DFT results

| Formula | Symmetry | System | Theory | Remark | Result |
|---|---|---|---|---|---|
| the reaction Ta(CH3)3Cl2(g) + 4 [Al(CH3)2Cl]2(g) → Al3Ta(s) + 5 Al(CH3)Cl2(g) + 14 CH3(g) | - | - | ωB97M-V with measured sublimation enthalpies and rev-vdW-DF2's formation energy of the solid | this method missed its lab check | reaction enthalpy at 298 K 27.86 eV |
| layered hexagonal (held flat) Al0.67Sc0.33N with compensating vacancies on 2.08% of the cation sites and compensating vacancies on 2.08% of the N sites | - | fully relaxed, single Al$_{31}$Sc$_{16}$N$_{47}$ SQS | r2SCAN+rVV10 | - | lattice constant a 3.432 Å; lattice constant c 4.293 Å |
| amorphous InGaZnO4 (cooled at 270 K/ps) | - | O atom (bonded to 1 In and 2 Ga at 1.78 to 2.11 Å), defect-free, quenched sample 5 | r2SCAN with semicore states | such values missed their lab check; a learned potential made the glass | quadrupole coupling C_Q of ¹⁷O 5.31 MHz |
| O⁻ + HfI⁺ ion-pair channel of gas-phase HfOI under electron impact | - | - | B2GP-PLYP-D3(BJ)//ωB97X-D3(BJ) | not checked against measurements | thermochemical threshold energy at 0 K 13.21 eV |
| quartz (SiO$_{2}$) | P3$_{2}$21 | (F$_{\mathrm{O}}$–Va$_{\mathrm{Si}}$) defect complex, most stable geometry for each charge state | r2SCAN | depends on the cell's size; not checked against measurements | pressure coefficient of the transition level's height above the valence band (0/-1) 1 meV/GPa; pressure coefficient of the transition level's depth below the conduction band (0/-1) 92 meV/GPa |
| hexafluorobutadiene adsorbed on bare CoSi2(111), ending in a Si-Co-Si trilayer | - | undissociated, 0.91 molecules/nm² | r2SCAN+rVV10 | at best metastable, as a reacted form is lower in r2SCAN+rVV10 | net Bader charge on the adsorbate -1.39 e; work function change on adsorption 0.38 eV |
| p(2×1)-O/Mo(110) (0.5 ML, threefold hollow) | - | surface Mo atom (bonded to O and 10 Mo; 1.2 Å below the surface's top heavy atom; one of 8 alike) | RPBE ΔSCF on r2SCAN+rVV10 geometries | - | core-level Mo 3d5/2 binding energy (from the Fermi level, calibrated to one measured line) 228.00 eV; core-level Mo 3d5/2 binding-energy shift (relative to the substrate's own line) 0.11 eV |
| bare (10-10) face of hexagonal wurtzite ZnO | - | ligand transfer O* + SF4 → O-SF3* + F*, which hands F to a top Zn atom (originally bonded to 3 O), lateral cell area of 1.34 nm² | r2SCAN+rVV10 | - | F-Zn distance at the transition state (a bond that the reaction forms) 2.69 Å; S-O distance at the transition state (a bond that the reaction forms) 1.76 Å; S-F distance at the transition state (a bond that the reaction breaks) 2.32 Å; lower bound on the transition state's imaginary frequency 65 cm-1 |